Calculated properties

formula  space group  method  Sommerfeld constant γ [mJ/(mol K²)]
hexagonal BaCu  P6$_3$/mmc, no. 194  PBEsol with the coupling to phonons  2.81